At the DFT-PBEsol level, CsCl-type ruthenium monosilicide (Pm-3m, No. 221) (uniaxial strain ∥ [111]: -3.6%) shows a wavenumber of the lowest-lying optical phonon at the Brillouin zone centre (negative if imaginary) of 205.3 1/cm.
According to DFT-r2SCAN, orthorhombic hafnium diselenide (HfSe₂) (Pnma, No. 62) has a wavenumber of the lowest-lying optical phonon at the Brillouin zone centre (negative if imaginary) of 20.21 1/cm.
At the PET-OMat-S (machine-learned potential) level, BaIn2 (P6/mmm) shows a wavenumber of the lowest-lying optical phonon at the Brillouin zone centre (negative if imaginary) of -31.42 1/cm.
At the DFT-PBEsol level, zinc-blende mercury telluride (biaxially strained by +1.5% in the (110) plane) shows a wavenumber of the lowest-lying optical phonon at the Brillouin zone centre (negative if imaginary) of 102.8 1/cm.